Task: estimate the DFT (LDA) result for neutral Pb on the Te site (next to 6 Pb) in Mg1 Pb3 Se2 Te2 [R3m] (32 atoms per supercell) (remark: doubtful: the moment doesn't fit the electron count, so bands are partly filled on this k-mesh).
Answer: cell spin magnetic moment 1.205 μ_B and largest on-site spin moment 0.421 μ_B

Task: estimate the HSE03 result for a H dopant on a N site (site 6 of 6) in Hf1 N6 Nb1 Zr4 [P3m1] (1-in-18 replacement).
Answer: DOS within ~0.4 eV of E$_{F}$ 0.266 states/eV per atom

Task: estimate the SevenNet-0 (machine-learned potential) result for Nb2Rh [I4/mcm].
Answer: enthalpy of formation -0.27 eV atom⁻¹

Task: estimate the vdW-DF-C09 result for neutral Mg on the Al site in Al1 Ca1 Mg1 [C2/m] (36 atoms per supercell).
Answer: DOS within ~0.4 eV of E$_{F}$ 0.573 states/eV per atom

Task: estimate the MACE-MPA-0+D3(BJ) (machine-learned potential) result for WMoSSe3 [Pmc21].
Answer: mean atomic volume 20.0 Å³ per atom

Q: What does hybrid DFT (HSE06) give for a Sb dopant on a Si site in C2 Hf1 Si1 [P$\bar{4}$m2] (1-in-8 replacement)?
A: The theoretical widest DOS gap near the Fermi level E$_{F}$ is 0.354 eV and the theoretical energy of the lowest unoccupied state relative to the highest occupied state is 0.000 eV.

Q: What does SevenNet-l3i5 (machine-learned potential) give for Cr1 Mn3 Mo1 V1 [I4/mmm] (remark: doubtful: the cell and its end members may not have kept one structure)?
A: The energy of mixing ΔE$_{mix}$ (reference states: VCr$_{2}$Mn$_{3}$ and VMo$_{2}$Mn$_{3}$, both in space group P4/mmm) is -39.86 meV per atom.

Task: estimate the DFT (r2SCAN) result for AlB2-type manganese diboride.
Answer: lattice constant a 3.008 Å and c lattice constant 3.027 Å
In experiments on MnB2 (P6/mmm), a = 3.009, c = 3.039 Å.

Task: estimate the PBE0 result for In2 S4 Te1 [I4/m].
Answer: theoretical widest DOS gap near the Fermi level E$_{F}$ 3.078 eV and theoretical energy of the lowest unoccupied state relative to the highest occupied state 3.078 eV

Q: What does DFT (r2SCAN) give for a Pt dopant on a Pd site (8-fold site) in Co1 Pd3 Se6 [R$\bar{3}$] (1-in-12 replacement)?
A: The lattice constant a is 6.367 Å, the average of the 8 shortest interatomic distances from the doping site is 2.682 Å and the lattice volume change on a per-atom basis is -0.249 %.

Q: What does rSCAN give for the (11$\bar{2}$0) facet of Hg1 O2 Sr1 [R$\bar{3}$m] (d$_{slab}$ = 11.5 Å)?
A: The electron affinity (EA) is 2.25 eV.

Q: What does PET-OMat-S (machine-learned potential) give for a Ta dopant on a Zr site (12-fold site) in Sb2 Si1 Zr6 [P31m] (1-in-18 replacement)?
A: The ΔE$_{sub}$ is 0.65 eV.